compound & symmetry & method & result & measured \\
\hline
A-Gd$_2$O$_3$ & - & r²SCAN shifted to the HSE06 gap & refractive index at 589 nm (across c) 2.08; refractive index at 589 nm (along c) 2.04 & Gd2O3 (Ia-3): refractive index = 1.96, refractive index = 1.96 (single crystal, median index) \\
K2BePo2 & Ibam & r²SCAN shifted to the HSE06 gap + SOC & refractive index at 589 nm (along a) 2.63; refractive index at 589 nm (along b) 2.69; refractive index at 589 nm (along c) 2.83 & - \\
Ni$_2$SrK$_3$F$_9$ & P$\bar{3}$m1 & r²SCAN+U shifted to the HSE06 gap & refractive index at 589 nm (across c) 1.47; refractive index at 589 nm (along c) 1.48 & - \\
Cu$_2$LiNaF$_8$ & I422 & r²SCAN shifted to the HSE06 gap & refractive index at 589 nm (across c) 1.65; refractive index at 589 nm (along c) 1.81 & - \\
BiPb$_2$KCl$_8$ & P2/m & r²SCAN shifted to the HSE06 gap + SOC & refractive index at 589 nm (at 35° from c) 2.09; refractive index at 589 nm (along b) 2.12; refractive index at 589 nm (at 35° from a) 2.17 & - \\
BaYFe4O7 & #4 & r²SCAN+U shifted to the HSE06 gap & refractive index at 589 nm (at 41° from c) 2.15; refractive index at 589 nm (at 42° from a) 2.25; refractive index at 589 nm (along b) 2.28 & - \\
HgK$_2$Cs$_3$F$_9$ & P$\bar{3}$m1 & r²SCAN shifted to the HSE06 gap & refractive index at 589 nm (across c) 1.17; refractive index at 589 nm (along c) 1.13 & - \\
Na3ErTm2S6 & C2/m & r²SCAN shifted to the HSE06 gap & refractive index at 589 nm (perpendicular to the ab plane) 2.21; refractive index at 589 nm (along b) 2.35; refractive index at 589 nm (along a) 2.35 & - \\
SnNpBa$_2$S$_6$ & P2$_1$/c & r²SCAN+rVV10 shifted to the HSE06 gap & refractive index at 589 nm (at 47° from a) 2.93; refractive index at 589 nm (at 12° from c) 2.94; refractive index at 589 nm (along b) 3.02 & - \\
MnNaSi$_2$O$_6$ & C2/c & r²SCAN+U shifted to the HSE06 gap & refractive index at 589 nm (nearly perpendicular to the ab plane) 1.69; refractive index at 589 nm (at 8° from a) 1.84; refractive index at 589 nm (along b) 1.84 & refractive index = 1.835 (namansilite (pyroxene), at 589 nm, greatest principal value, natural mineral) \\
Cd$_2$Mg$_2$RbSb$_3$ & P$\bar{4}$m2 & r²SCAN+rVV10 shifted to the HSE06 gap & refractive index at 589 nm (across c) 4.14; refractive index at 589 nm (along c) 4.54 & - \\
Ca$_4$GeN$_4$ & P2$_1$/c & r²SCAN shifted to the HSE06 gap & refractive index at 589 nm (nearly perpendicular to the bc plane) 2.38; refractive index at 589 nm (along b) 2.44; refractive index at 589 nm (at 4° from c) 2.49 & - \\
MnLi$_2$S$_2$ & Ibam & r²SCAN shifted to the HSE06 gap & refractive index at 589 nm (along a) 2.27; refractive index at 589 nm (along b) 2.13; refractive index at 589 nm (along c) 2.37 & - \\
SrCaMgSbAs & Cmc21 & r²SCAN+rVV10 shifted to the HSE06 gap & refractive index at 589 nm (along a) 3.40; refractive index at 589 nm (along b) 3.52; refractive index at 589 nm (along c) 3.50 & - \\
NbLi$_7$O$_6$ & R3 & r²SCAN shifted to the HSE06 gap & refractive index at 589 nm (across c) 1.87; refractive index at 589 nm (along c) 1.91 & - \\
Rb3LaPu2Se6 & C2/m & r²SCAN+rVV10 shifted to the HSE06 gap & refractive index at 589 nm (nearly perpendicular to the ab plane) 2.14; refractive index at 589 nm (at 5° from a) 2.36; refractive index at 589 nm (along b) 2.39 & - \\
V$_2$H$_3$P$_4$O$_{16}$ & P1 & r²SCAN+U shifted to the HSE06 gap & refractive index at 589 nm (nearly perpendicular to the ab plane) 2.10; refractive index at 589 nm (at 14° from b) 2.18; refractive index at 589 nm (at 28° from a) 2.31 & - \\
RuNiBi$_2$O$_6$ & P2$_1$/c & r²SCAN+U shifted to the HSE06 gap & refractive index at 589 nm (at 26° from a) 3.10; refractive index at 589 nm (at 60° from c) 3.21; refractive index at 589 nm (along b) 3.42 & - \\
TlFrF$_2$ & C2/m & r²SCAN shifted to the HSE06 gap & refractive index at 589 nm (at 41° from c) 1.79; refractive index at 589 nm (along b) 1.80; refractive index at 589 nm (at 14° from a) 1.81 & - \\
C10H18AuClCuN4O4 & C2221 & r²SCAN+rVV10 shifted to the HSE06 gap & refractive index at 589 nm (along a) 1.58; refractive index at 589 nm (along b) 1.70; refractive index at 589 nm (along c) 1.65 & - \\
AgYSrBr$_6$ & P$\bar{3}$1c & r²SCAN+rVV10 shifted to the HSE06 gap & refractive index at 589 nm (across c) 1.90; refractive index at 589 nm (along c) 1.88 & - \\
CoBrF & C2/m & r²SCAN+U+rVV10 shifted to the HSE06 gap & refractive index at 589 nm (at 5° from a) 1.88; refractive index at 589 nm (nearly perpendicular to the ab plane) 1.90; refractive index at 589 nm (along b) 1.91 & - \\
Rh$_2$MnNa$_2$S$_6$ & C2/m & r²SCAN shifted to the HSE06 gap & refractive index at 589 nm (perpendicular to the ab plane) 2.35; refractive index at 589 nm (along a) 3.54; refractive index at 589 nm (along b) 3.57 & - \\
Tl2BeGeTe4 & I-42m & r²SCAN+rVV10 shifted to the HSE06 gap & refractive index at 589 nm (across c) 3.81; refractive index at 589 nm (along c) 4.89 & - \\
Zn$_2$LaCsCl$_8$ & R$\bar{3}$ & r²SCAN+rVV10 shifted to the HSE06 gap & refractive index at 589 nm (across c) 1.74; refractive index at 589 nm (along c) 1.76 & - \\
C$_{14}$H$_{12}$Br$_2$S$_3$ & P2$_1$2$_1$2 & r²SCAN+rVV10 shifted to the HSE06 gap & refractive index at 589 nm (along a) 1.92; refractive index at 589 nm (along b) 2.02; refractive index at 589 nm (along c) 1.81 & - \\
PbSCl & C2/m & r²SCAN+rVV10 shifted to the HSE06 gap & refractive index at 589 nm (along b) 2.59; refractive index at 589 nm (perpendicular to the ab plane) 2.59; refractive index at 589 nm (along a) 2.81 & - \\
Hg2RuBr8 & P-1 & r²SCAN+rVV10 shifted to the HSE06 gap & refractive index at 589 nm (at 45° from a) 1.39; refractive index at 589 nm (at 47° from a) 2.16; refractive index at 589 nm (at 55° from c) 2.58 & - \\
Ca(OH)Cl & P3m1 & r²SCAN+rVV10 shifted to the HSE06 gap & refractive index at 589 nm (across c) 1.70; refractive index at 589 nm (along c) 1.68 & - \\
CrMgCaNaSi$_4$O$_{12}$ & C2 & r²SCAN+U shifted to the HSE06 gap & refractive index at 589 nm (at 29° from c) 1.68; refractive index at 589 nm (along b) 1.70; refractive index at 589 nm (at 46° from a) 1.71 & - \\
CoGdH$_6$ & R$\bar{3}$m & r²SCAN shifted to the HSE06 gap & refractive index at 589 nm (across c) 2.57; refractive index at 589 nm (along c) 2.65 & - \\
C12H17ClO3 & P-1 & r²SCAN+rVV10 shifted to the HSE06 gap & refractive index at 589 nm (at 41° from a) 1.62; refractive index at 589 nm (at 22° from b) 1.65; refractive index at 589 nm (at 36° from c) 1.68 & - \\